First-principles data

D019 Fe3Ge, neutral iron vacancy (V_{Fe}), under iron-rich conditions by r2SCAN meta-GGA -> unrelaxed formation energy 1.06 eV, change of net moment -1.9 μB
Pd5InAs in P4/mmm, neutral Pd vacancy, site 4i at 0 0.5 0.29, Pd-rich by r2SCAN meta-GGA -> unrelaxed formation energy 1.31 eV, change of net moment 0.0 μB
rubidium cadmium oxide (Rb2CdO2) in Pbcn, orthorhombic, neutral rubidium vacancy (V_{Rb}), under rubidium-rich conditions by r2SCAN meta-GGA -> unrelaxed formation energy 3.26 eV, change of net moment 1 μB
niobium chromium boride (Nb2CrB2) in P4/mbm, tetragonal, neutral chromium vacancy (V_{Cr}), under chromium-rich conditions by r2SCAN meta-GGA -> unrelaxed formation energy 2.36 eV, change of net moment -0.6 μB
tetragonal iron hemiboride in I4/mcm, tetragonal, neutral boron vacancy (V_{B}), under boron-rich conditions by r2SCAN meta-GGA -> unrelaxed formation energy 1.78 eV, change of net moment 1.4 μB
Pr3UO6Cl3 in P6_3/m, hexagonal, neutral uranium vacancy (V_{U}), under uranium-rich conditions by r2SCAN meta-GGA -> unrelaxed formation energy 20.87 eV, change of net moment without 4f moments 0.0 μB
calcium gallium nitride (Ca3Ga2N4) in C2/c, monoclinic, neutral gallium vacancy (V_{Ga}), under gallium-rich conditions by r2SCAN meta-GGA -> unrelaxed formation energy 6.36 eV, change of net moment 1 μB
sodium tin antimonide (Na8SnSb4) in Fd-3m, cubic, neutral tin vacancy (V_{Sn}), under tin-rich conditions by r2SCAN+rVV10 (remark: ends as Sb on Sn's site beside a vacancy of Sb) -> unrelaxed formation energy 3.06 eV